Calculated properties

According to optPBE-vdW, NbHf3O8 (Cmmm) (uniaxial ε_[010] = +4.5%, ε_⊥ = 0) has an average DOS within approximately ±0.4 eV of the Fermi level of 0.413 states/eV per atom.